DFT results

[PBEsol + transition-state theory with r2SCAN vibrations] Al3Hf (space group I4/mmm), 0.2 at.% excess Al, D022 structure (remark: the same calculation in r2SCAN missed its lab check on diffusion in compounds; a lower path may exist): activation energy for net-transport (non-tracer) diffusion of whole formula units in the basal plane at 300 °C = 3.23 eV, log10 D of whole formula units (D in cm²/s, net transport, not tracer) at 100 °C, perpendicular to the c axis = -45.7, log10 D of whole formula units (D in cm²/s, net transport, not tracer) at 300 °C, perpendicular to the c axis = -30.6, log10 D of whole formula units (D in cm²/s, net transport, not tracer) at 400 °C, perpendicular to the c axis = -26.4